Simulation summary

crystal, theory, remark, result
ZrO2 covered by crystalline Ta3WN4, r²SCAN, a learned potential made the glass, separated-electrode WF 4.857 eV; rigid work of separation 1.395 J/m2
MgAl2O4 (111) [Fd-3m] grown on ScAl3N4 (010) [Cm] [wurtzite (11-20)], r2SCAN+rVV10 with HSE06 band edges, -, valence band offset Ev(MgAl2O4) − Ev(ScAl3N4) -0.94 eV; conduction band offset Ec(MgAl2O4) − Ec(ScAl3N4) 1.29 eV
W (110) on top of baddeleyite-type HfO2 (001), r2SCAN+rVV10 with HSE06 band edges, -, electron injection barrier 1.53 eV
Pm-3m TiTc(100) on I-42d SiO2(001), r2SCAN+rVV10 with HSE06 band edges, this method failed a lab check: a barrier's change between two metals on one substrate, electron injection barrier 2.43 eV; hole injection barrier 5.40 eV
Ga2AsSb (001)–TiC interface, r2SCAN with HSE06 band edges, this method failed a lab check: a barrier's change between two contacts on one III–V crystal; this method failed a lab check: a barrier's change between two nitrides or other such compounds on Si or Ge, electron injection barrier 0.09 eV; hole injection barrier 0.32 eV
TiTe2 (0001) [P-3m1]/Cu3Sn (001) [Pmmn] stack, r2SCAN+rVV10, -, work of separation (WoS) 0.57 J/m2; d_min (film–substrate) 2.73 Å; contact potential difference Φ(TiTe2) − Φ(Cu3Sn) 0.50 eV
interface of ZnS0.1875Te0.8125 with Hg0.125Mg0.875Se grown on InP(001), HSE06 + SOC, -, conduction band offset Ec(Hg0.125Mg0.875Se) − Ec(ZnS0.1875Te0.8125) -0.578 eV; valence band offset Ev(ZnS0.1875Te0.8125) − Ev(Hg0.125Mg0.875Se) 1.340 eV; calculated band gap Eg of ZnS0.1875Te0.8125 1.869 eV; calculated band gap Eg of Hg0.125Mg0.875Se 2.630 eV
amorphous Si0.8Ta0.2O2.1 on InAs, dielectric-dependent PBE0, a learned potential made the glass; this method failed its lab check, "calculated Eg,ins 8.244 eV"
interface of GaSb with GaAs0.4375Sb0.5625 grown on GaSb(110), HSE06 + SOC, -, conduction band offset Ec(GaAs0.4375Sb0.5625) − Ec(GaSb) -0.639 eV; valence band offset Ev(GaSb) − Ev(GaAs0.4375Sb0.5625) 0.110 eV; calculated band gap Eg of GaSb 0.593 eV; calculated band gap Eg of GaAs0.4375Sb0.5625 0.064 eV
Ru2Si (001) [Pnma]/InSe (0001) [P6_3/mmc] stack, r2SCAN+rVV10 with HSE06 band edges, this method failed a lab check: a barrier's change between two metals on one substrate, electron injection barrier 0.41 eV; hole injection barrier 0.71 eV
Ge (110) [Fd-3m] grown on CdSiAs2 (110) [I-42d], HSE, not checked against measurements, valence band offset Ev(Ge) − Ev(CdSiAs2) 0.81 eV; conduction band offset Ec(Ge) − Ec(CdSiAs2) 0.06 eV
TaAs2 (20-1) [C2/m]/AlInP2 (100) [P-4m2] [zincblende (110)] stack, r2SCAN+rVV10, -, d_min (film–substrate) 2.30 Å; potential step due to the interface dipole 0.69 eV